C incorporated on the O sublattice (C_O) in rutile germanium dioxide (q = -1, spin S = 1/2) was studied in r²SCAN, where its radial distance R of the 3 nearest Ge atoms from C equals 1.89 Å and its C–Ge stretching force constant for the 3 nearest Ge neighbors equals 17.6 eV/Å².